Computed values

A (001)-oriented surface of RbInTe in No. 62 was studied in r2SCAN, where its E$_{surf}$ equals 0.2 J/m^2.
MgCd2S3 in Cmc21 was studied in the RPA on the volume (on r2SCAN's orbitals), where its V$_{RPA}$ equals 24.10 A^3/atom.